Calculated properties

At the r²SCAN+rVV10 with HSE06 band edges level, scandium incorporated on the aluminum sublattice in indium aluminum arsenide (In3AlAs4) (P-43m) (ordered alloy, under the most favorable growth conditions for the defect, Δμ_Sc = -2.51 eV and Δμ_Al = -0.49 eV relative to the elemental phases) (remark: not checked against measurements) shows a formation energy E_f of the defect with charge 0 for a Fermi level at the top of the valence band of 1.23 eV and a defect formation enthalpy with the Fermi energy at midgap of 1.23 eV.
At the DD-PBE0 level, substitutional F on the O site in amorphous In-Zn-O (In:Zn = 1:5) (in place of an O atom that was bonded to two Zn (1.98, 2.01 Å) and two In (2.16, 2.23 Å)) (remark: a learned potential made the glass; not checked against measurements; one site in one model) shows a Fermi level, counted upwards from the conduction band minimum, at which the ion takes two electrons and parts into a neutral O vacancy and a distant ion (charge +1) of 0.31 eV.